{"compound": "cubic BeZn3S4", "space_group": "P-43m", "system": "(110)-oriented surface, top layer ZnBeS2, then S, from the bulk band edges", "method": "hybrid DFT (HSE06)", "electron affinity [eV]": 2.89}